Calculated properties

When the recoil ejection of SiF from the surface of clean Si(100)-p(2×2) buckled-dimer surface after addition of 0.8 HF per nm² (COM kick to SiF along the outward normal, E_recoil = 8.317 eV, 3 Si-Si bonds to slab, group's Si at depth 1.49 Å from topmost atom, A_cell = 1.18 nm², T = 0 K, one run) is calculated with r2SCAN molecular dynamics, the gain in potential energy (at 103.3 fs) is 6.36 eV, the gain in potential energy (at 130.3 fs) is 6.57 eV and the gain in potential energy (at 161.8 fs) is 6.74 eV.

We ran r2SCAN molecular dynamics on the recoil ejection of F from the surface of (110)-oriented tungsten with 7.1 × 10¹⁴ fluorine atoms/cm² added to its bare surface (PKA: outermost F with 2 F–W bonds to the surface, E_PKA = 5.525 eV, direction: outward normal, cell: 0.85 nm², temperature: 0 K, one trajectory) and found that its gain in potential energy (at 7.43 fs) is 1.05 eV, its gain in potential energy (at 16.1 fs) is 2.51 eV, its gain in potential energy (at 24.9 fs) is 3.45 eV, its gain in potential energy (at 37.89 fs) is 4.13 eV, its gain in potential energy (at 53.38 fs) is 4.42 eV and its gain in potential energy (at 67.61 fs) is 4.50 eV.